Simulation summary

Crystal & System & Method & Remark & Result \\
\hline
a-InZnO (In:Zn = 1:5) & O atom (bonded to 4 Zn; 2.55 Å from the defect) at an O vacancy with one H 2.7 Å away (charge -1; as H on metal; the missing O was bonded to 4 Zn; the metals nearest to the vacant site are Zn at 1.6 Å, Zn at 1.7 Å, Zn at 1.7 Å, Zn at 2.8 Å and Zn at 3.1 Å) & HSE06 on r²SCAN geometries & such values missed their lab check; a learned potential made the glass; metals trap two of the electrons, and in HSE06 such forms are almost never as stable as charge +1 & ¹⁷O quadrupolar coupling constant C_Q 2.33 MHz \\
a-InGaZnO (In:Ga:Zn = 1:3:6) & O atom (bonded to 1 Ga and 2 Zn; 3.83 Å from the defect) at an O vacancy (charge 0; the missing O was bonded to 1 Ga and 3 Zn; nearest metals Zn at 1.5 Å, Ga at 2.2 Å, Zn at 2.4 Å, Zn at 2.6 Å and Ga at 3.1 Å) & LAK on r²SCAN geometries & such values missed their lab check; a learned potential made the glass; it may ionize in a larger cell; the sign means little, as η is near 1 & ¹⁷O quadrupolar coupling constant C_Q -4.71 MHz \\
a-InGaZnO (In:Ga:Zn = 1:1:2) & O atom (bonded to 2 Ga and 1 Zn; 3.24 Å from the defect) at an O vacancy (charge 0; the missing O was bonded to 2 Ga and 1 Zn; nearest metals Ga at 1.5 Å, Ga at 1.7 Å, Zn at 2.0 Å, Zn at 3.5 Å and Ga at 3.6 Å) & HSE06 on r²SCAN geometries & such values missed their lab check; a learned potential made the glass & ¹⁷O quadrupolar coupling constant C_Q 5.00 MHz \\
amorphous In-Ga-Zn oxide (In:Ga:Zn = 10:1:1) & O atom (bonded to 3 In and 1 Zn at 2.03 to 2.21 Å), defect-free, quenched sample 7 & r2SCAN meta-GGA & such values missed their lab check; a learned potential made the glass & ¹⁷O quadrupolar coupling constant C_Q 2.09 MHz; quadrupolar asymmetry parameter η_Q 0.74 \\
amorphous-phase Ga2O3 & O atom (bonded to 3 Ga; 3.49 Å from the defect) at interstitial H (charge +1; as a hydroxyl; nearest metals Ga at 2.4 Å, Ga at 2.5 Å, Ga at 2.8 Å, Ga at 3.0 Å and Ga at 3.1 Å) & HSE06 on r²SCAN geometries & such values missed their lab check; a learned potential made the glass; includes a lasting rearrangement of the glass & ¹⁷O quadrupolar coupling constant C_Q 4.60 MHz \\
amorphous In-Ga oxide (In:Ga = 1:2) & O atom (bonded to 1 In and 2 Ga; 2.84 Å from the defect) at an O vacancy (charge 0; the missing O was bonded to 2 In and 1 Ga; nearest metals Ga at 1.5 Å, In at 1.8 Å, In at 2.3 Å, Ga at 3.4 Å and Ga at 3.4 Å) & LAK on r²SCAN geometries & such values missed their lab check; a learned potential made the glass & ¹⁷O quadrupolar coupling constant C_Q 4.92 MHz \\
a-GaZnO (Ga:Zn = 1:2) & O atom (bonded to 1 Ga and 3 Zn; to 1 Ga and 2 Zn without the defect; 3.54 Å from the defect) at an O vacancy with one H 2.1 Å away (charge +1; as H on metal; the missing O was bonded to 3 Ga; the metals nearest to the vacant site are Ga at 1.9 Å, Ga at 2.2 Å, Ga at 2.4 Å, Zn at 2.6 Å and Zn at 2.7 Å) & LAK on r²SCAN geometries & such values missed their lab check; a learned potential made the glass & ¹⁷O quadrupolar coupling constant C_Q 2.76 MHz \\
amorphous In-Ga oxide (In:Ga = 1:5) & O atom (bonded to 3 Ga; 2.69 Å from the defect) at an O vacancy holding one H (charge +1; as H on metal; the missing O was bonded to 4 Ga; nearest metals Ga at 1.9 Å, Ga at 2.2 Å, Ga at 2.3 Å, Ga at 2.5 Å and Ga at 3.3 Å) & LAK on r²SCAN geometries & such values missed their lab check; a learned potential made the glass & ¹⁷O quadrupolar coupling constant C_Q 5.89 MHz \\
a-GaZnO (Ga:Zn = 1:5) & O atom (bonded to 1 Ga and 2 Zn; 2.92 Å from the defect) at interstitial H (charge -1; as H on metal; nearest metals Zn at 1.6 Å, Zn at 1.7 Å, Ga at 3.3 Å, Zn at 3.4 Å and Zn at 3.5 Å) & HSE06 on r²SCAN geometries & such values missed their lab check; a learned potential made the glass; usually not the lowest form at this charge; includes a lasting rearrangement of the glass & ¹⁷O quadrupolar coupling constant C_Q 6.52 MHz \\
a-InZnO (In:Zn = 2:1) & O atom (bonded to 2 In and 1 Zn; 3.10 Å from the defect) at interstitial H (charge +1; as a hydroxyl; nearest metals In at 2.6 Å, In at 2.7 Å, In at 3.0 Å, In at 3.1 Å and In at 3.1 Å) & LAK on r²SCAN geometries & such values missed their lab check; a learned potential made the glass; includes a lasting rearrangement of the glass & ¹⁷O quadrupolar coupling constant C_Q 2.50 MHz \\
amorphous In-Ga-Zn oxide (In:Ga:Zn = 1:4:1) & O atom (bonded to 3 Ga; 3.32 Å from the defect) at an O vacancy holding two H (charge +2; as one H on metal and a hydroxyl; the missing O was bonded to 3 Ga and 1 Zn; nearest metals Ga at 1.8 Å, Ga at 2.0 Å, Ga at 2.4 Å, Zn at 2.7 Å and Ga at 3.5 Å) & LAK on r²SCAN geometries & such values missed their lab check; a learned potential made the glass & ¹⁷O quadrupolar coupling constant C_Q 5.69 MHz \\
a-InGaO (In:Ga = 1:1) & O atom (bonded to 1 In and 2 Ga; 3.01 Å from the defect) at an O vacancy (charge 0; the missing O was bonded to 1 In and 2 Ga; nearest metals Ga at 1.5 Å, Ga at 1.7 Å, In at 2.3 Å, In at 3.5 Å and In at 3.6 Å) & r2SCAN meta-GGA & such values missed their lab check; a learned potential made the glass & ¹⁷O quadrupolar coupling constant C_Q 5.87 MHz; quadrupolar asymmetry parameter η_Q 0.23 \\
a-InZnO (In:Zn = 5:1) & O atom (bonded to 1 In and 3 Zn; 3.04 Å from the defect) at an O vacancy (charge +2; the missing O was bonded to 2 In and 1 Zn; nearest metals Zn at 2.3 Å, In at 2.5 Å, In at 2.9 Å, Zn at 3.2 Å and In at 3.2 Å) & LAK on r²SCAN geometries & such values missed their lab check; a learned potential made the glass & ¹⁷O quadrupolar coupling constant C_Q -2.95 MHz \\
amorphous In-Ga oxide (In:Ga = 2:1) & O atom (bonded to 2 In and 1 Ga; 3.44 Å from the defect) at interstitial H (charge -1; as H on metal; nearest metals In at 1.9 Å, In at 1.9 Å, Ga at 2.3 Å, In at 3.2 Å and Ga at 3.3 Å) & LAK on r²SCAN geometries & such values missed their lab check; a learned potential made the glass; usually not the lowest form at this charge & ¹⁷O quadrupolar coupling constant C_Q 4.40 MHz \\
amorphous In2O3 & O atom (bonded to 3 In; 2.99 Å from the defect) at interstitial H (charge -1; as H on metal; nearest metals In at 1.7 Å, In at 3.1 Å, In at 3.1 Å, In at 3.2 Å and In at 3.5 Å) & LAK on r²SCAN geometries & such values missed their lab check; a learned potential made the glass; usually not the lowest form at this charge; includes a lasting rearrangement of the glass & ¹⁷O quadrupolar coupling constant C_Q 5.31 MHz \\
amorphous In-Zn oxide (In:Zn = 1:2) & O atom (bonded to 2 In and 3 Zn; 3.73 Å from the defect) at two interstitial H from a split H2 (charge 0; as one H on metal and a hydroxyl; the metals nearest to either H are Zn at 1.6 Å, Zn at 2.4 Å, Zn at 2.4 Å, Zn at 2.5 Å and In at 2.6 Å) & HSE06 on r²SCAN geometries & such values missed their lab check; a learned potential made the glass & ¹⁷O quadrupolar coupling constant C_Q -1.95 MHz \\
a-InGaZnO (In:Ga:Zn = 1:2:1) & O atom (bonded to 3 In and 1 Ga; 3.22 Å from the defect) at an O vacancy (charge +2; the missing O was bonded to 1 In, 1 Ga and 1 Zn; nearest metals In at 2.1 Å, Zn at 2.3 Å, Ga at 2.6 Å, Ga at 3.7 Å and Ga at 3.9 Å) & HSE06 on r²SCAN geometries & such values missed their lab check; a learned potential made the glass & ¹⁷O quadrupolar coupling constant C_Q -3.48 MHz \\
amorphous In-Ga-Zn oxide (In:Ga:Zn = 5:1:6) & O atom (bonded to 3 In and 1 Zn at 2.03 to 2.34 Å), defect-free, quenched sample 5 & r2SCAN meta-GGA & such values missed their lab check; a learned potential made the glass & ¹⁷O quadrupolar coupling constant C_Q -3.32 MHz; quadrupolar asymmetry parameter η_Q 0.24 \\
a-GaZnO (Ga:Zn = 5:1) & O atom (bonded to 3 Ga at 1.84 to 2.06 Å), defect-free, quenched sample 3 & r2SCAN meta-GGA & such values missed their lab check; a learned potential made the glass & ¹⁷O quadrupolar coupling constant C_Q 4.99 MHz; quadrupolar asymmetry parameter η_Q 0.62 \\
a-InGaZnO (In:Ga:Zn = 4:1:1) & O atom (bonded to 4 In; to 5 In without the defect; 3.26 Å from the defect) at an O vacancy (charge 0; the missing O was bonded to 3 In and 2 Zn; nearest metals In at 1.5 Å, In at 2.3 Å, In at 2.4 Å, Zn at 2.4 Å and Zn at 2.5 Å) & HSE06 on r²SCAN geometries & such values missed their lab check; a learned potential made the glass & ¹⁷O quadrupolar coupling constant C_Q -2.52 MHz \\
a-InGaZnO (In:Ga:Zn = 2:1:1) & O atom (bonded to 3 In and 1 Zn; 3.45 Å from the defect) at an O vacancy (charge 0; the missing O was bonded to 3 In and 1 Zn; nearest metals Zn at 1.5 Å, In at 2.1 Å, In at 2.1 Å, In at 2.6 Å and In at 3.5 Å) & HSE06 on r²SCAN geometries & such values missed their lab check; a learned potential made the glass; it may ionize in a larger cell & ¹⁷O quadrupolar coupling constant C_Q 2.66 MHz \\
a-InZnO (In:Zn = 1:1) & O atom (bonded to 2 In and 2 Zn; 2.90 Å from the defect) at an O vacancy (charge 0; the missing O was bonded to 3 In and 1 Zn; nearest metals Zn at 1.6 Å, In at 2.0 Å, In at 2.0 Å, In at 2.9 Å and In at 3.1 Å) & r2SCAN meta-GGA & such values missed their lab check; a learned potential made the glass & ¹⁷O quadrupolar coupling constant C_Q 2.27 MHz; quadrupolar asymmetry parameter η_Q 0.41 \\
a-InGaZnO (In:Ga:Zn = 3:1:1) & O atom (bonded to 3 In and 1 Zn; 2.93 Å from the defect) at an O vacancy holding two H (charge 0; as two H on metals; the missing O was bonded to 2 In and 1 Ga; nearest metals In at 1.8 Å, Ga at 2.0 Å, In at 2.9 Å, Zn at 3.1 Å and In at 3.3 Å) & HSE06 on r²SCAN geometries & such values missed their lab check; a learned potential made the glass; includes a lasting rearrangement of the glass & ¹⁷O quadrupolar coupling constant C_Q -3.82 MHz \\
a-InGaZnO (In:Ga:Zn = 2:1:3) & O atom (bonded to 2 In, 1 Ga and 1 Zn at 1.84 to 2.20 Å), defect-free, quenched sample 3 & r2SCAN meta-GGA & such values missed their lab check; a learned potential made the glass & ¹⁷O quadrupolar coupling constant C_Q -1.70 MHz; quadrupolar asymmetry parameter η_Q 0.48 \\